Crystal & Space group & System & Theory & Remark & Result & experiment \\
\hline
Ba$_{4}$MgO$_{5}$ & I4/m, tetragonal & - & SCAN+rVV10 & doubtful & CBM effective mass 0.72 mₑ & - \\
MnCo3 & P4/mmm & - & MACE-MPA-0 (machine-learned potential) & - & volume 11.6 Å3/atom & - \\
AlAsSiS & P3m1, trigonal & -0.5% biaxial strain in the (0001) plane & HSE06+BSE & - & median energy of optical transitions 4.819 eV & - \\
BaPd$_{2}$Te$_{4}$ & P2$_{1}$/m, monoclinic & - & MACE-MPA-0 (machine-learned potential) & - & polycrystalline shear modulus in the Voigt-Reuss-Hill approximation 8.02 GPa; E$_{Hill}$ 21.55 GPa; ν$_{H}$ 0.344; polycrystalline longitudinal sound velocity 2.300 km s⁻¹; polycrystalline shear wave velocity 1.123 km s⁻¹; elastic Debye temperature θ$_{D}$ 118.2 K & - \\
CaCoNiGa$_{2}$ & P4$_{2}$/mmc, tetragonal & - & PBEsol & - & density of electronic states g(E) within roughly 0.2 eV on either side of the Fermi level 0.544 states/eV per atom & - \\
ordered In$_{0.5}$Al$_{0.5}$As & P3m1, trigonal & - & LDA & - & volume 24.7 Å3/atom & - \\
C28H24N2O4Se4 & P-1 & - & r²SCAN+D3(BJ) & - & E$_{form}$ -0.14 eV atom⁻¹ & - \\
Sr2V2O7 & C2/m & - & r2SCAN & - & E$_{form}$ -3.04 eV atom⁻¹ & - \\
MoCoSi & Pnma, orthorhombic & - & revTPSS & - & computed electronic band gap 0.00 eV & - \\
LaYScGaC & Pmmm, orthorhombic & -1.6% biaxial strain in the (001) plane & PET-OMat-S (machine-learned potential) & - & E$_{strain}$ 5.646 meV per atom; avg. in-plane stress (+ = tension) -2.498 GPa & - \\
Sr$_{3}$RuO$_{6}$ & C2/m, monoclinic & -1% uniaxial strain along [100] & WC & - & net magnetization 0.20 μB/atom & - \\
Ag$_{3}$Cu & Pmmn, orthorhombic & - & PBEsol & without LO-TO splitting & maximum zone-center phonon frequency (no LO-TO splitting) 191 cm-1 & - \\
PtAgCuAl & Pmmm, orthorhombic & - & HSE06 & - & computed electronic band gap 0.00 eV & - \\
Pt$_{2}$SnSi$_{2}$ & P6$_{3}$/mmc, hexagonal & - & LDA & - & E$_{form}$ -0.62 eV atom⁻¹ & - \\
KAlSiO4 & I-4 & -1% biaxial strain in the (001) plane & r2SCAN & - & strong optical absorption onset E$_{onset}$ at 10 μm⁻¹ 7.374 eV; optical reflectivity at a wavelength of 589 nm 4.299 %; refractive index at a wavelength of 589 nm 1.523; imaginary refractive index (589 nm) 0.000; refractive index at a wavelength of 193 nm 1.708; imaginary refractive index (193 nm) 0.004 & unstrained KAlSiO4 (kaliophilite): refractive index 1.532 (at 589 nm) \\
Pd$_{2}$AgCu$_{3}$ & Fddd, orthorhombic & - & MACE-MPA-0 (machine-learned potential) & - & polycrystalline shear modulus in the Voigt-Reuss-Hill approximation 35.72 GPa; E$_{Hill}$ 98.26 GPa; ν$_{H}$ 0.375; polycrystalline longitudinal sound velocity 4.239 km s⁻¹; polycrystalline shear wave velocity 1.894 km s⁻¹; elastic Debye temperature θ$_{D}$ 262.6 K & - \\
ordered Cd$_{0.2}$Hg$_{0.2}$Zn$_{0.6}$Se & Imm2, orthorhombic & - & mBJ & - & CBM effective mass 0.17 mₑ & - \\
Ga2Al2AsSb3 & Pmm2 & Pmm2 order & PET-OMAD-S (machine-learned potential) & - & volume 27.2 Å3/atom & - \\
Sr$_{2}$RhCdN & P4/mmm, tetragonal & on the lattice of Sr2RhZnN & r2SCAN & - & density of electronic states g(E) within roughly 0.2 eV on either side of the Fermi level 0.353 states/eV per atom; polycrystalline shear modulus in the Voigt-Reuss-Hill approximation 37.80 GPa; E$_{Hill}$ 97.39 GPa; single-crystal elastic constant C11 127.5 GPa; single-crystal elastic constant C12 17.82 GPa; single-crystal elastic constant C13 44.19 GPa & - \\
Cr$_{4}$TiSe$_{8}$ & P$\bar{3}$m1, trigonal & - & PBEsol & - & density of electronic states g(E) within roughly 0.4 eV on either side of the Fermi level 0.474 states/eV per atom; spin polarization near E$_{F}$ 45.08 %; highest spin magnetic moment among all atomic sites 2.569 Bohr magnetons & - \\
ordered Cd$_{0.25}$Hg$_{0.75}$S$_{0.75}$Se$_{0.25}$ & Amm2, orthorhombic & - & LAK & doubtful: the gap is so narrow that the bands may be crossed or inverted & computed electronic band gap 0.14 eV & - \\
CsUTiTe5 & Pmma & +0.8% biaxial strain in the (001) plane & PBEsol & doubtful & E$_{strain}$ 0.813 meV per atom & - \\
Si$_{7}$C & Pm, monoclinic & +1% biaxial strain in the (100) plane & PBEsol & - & density of electronic states g(E) within roughly 0.2 eV on either side of the Fermi level 0.092 states/eV per atom; E$_{strain}$ 2.570 meV per atom; avg. in-plane stress (+ = tension) 2.378 GPa & - \\
Cr$_{3}$NiN & P$\bar{4}$m2, tetragonal & on the lattice of Cr3PtN & PBEsol & - & net magnetization 0.00 μB/atom & - \\
Co$_{2}$NiIn$_{2}$ & R3m, rhombohedral & - & PET-OMat-S (machine-learned potential) & - & polycrystalline shear modulus in the Voigt-Reuss-Hill approximation 26.94 GPa; E$_{Hill}$ 74.96 GPa; single-crystal elastic constant C11 196.4 GPa; single-crystal elastic constant C12 84.04 GPa; single-crystal elastic constant C13 79.27 GPa; single-crystal elastic constant C33 160.1 GPa & - \\
SnSb2O6 & P-31m & - & mBJ & - & CBM effective mass 0.41 mₑ & - \\
Ag2YGaGeO6 & C2 & at 6 GPa & mBEEF & - & computed smallest direct gap 1.944 eV & - \\
Rh$_{5}$Co & P$\bar{3}$m1, trigonal & +0.5% biaxial strain in the (0001) plane & r2SCAN & doubtful & local orbital moment on the most magnetic species 0.106 Bohr magnetons; E$_{strain}$ 1.187 meV per atom; avg. in-plane stress (+ = tension) 2.764 GPa & - \\
Re1 S6 Se2 Sn3 & Pm & - & rev-vdW-DF2 & - & density of electronic states g(E) within roughly 0.4 eV on either side of the Fermi level 0.320 states/eV per atom; spin polarization near E$_{F}$ 4.26 %; highest spin magnetic moment among all atomic sites 0.679 Bohr magnetons & - \\
Ba2AgCuTe2F2 & P-4m2 & - & LDA & - & CBM effective mass 0.26 mₑ & - \\
Si2Se3 & P-31m & - & LDA+SOC & - & density of electronic states g(E) within roughly 0.2 eV on either side of the Fermi level 0.388 states/eV per atom & - \\
MnCo$_{2}$Al & P4/mmm, tetragonal & - & AM05+SOC & - & density of electronic states g(E) within roughly 0.4 eV on either side of the Fermi level 0.698 states/eV per atom; highest spin magnetic moment among all atomic sites 2.829 Bohr magnetons; largest absolute orbital contribution to an atom's magnetic moment 0.022 Bohr magnetons & - \\